Calculated properties

hexagonal Tb5MgIn3 intermetallic [P63/mcm, hexagonal]; r2SCAN meta-GGA; density 7.79 g/cm³; energy above competing phases 7 meV/atom; states at Fermi level 0.64 per eV per atom
cubic yttrium indium oxide (Y3InO6) [Ia-3, cubic]; r2SCAN meta-GGA; density 5.47 g/cm³; energy above competing phases 30 meV/atom; cohesive energy 6.52 eV/atom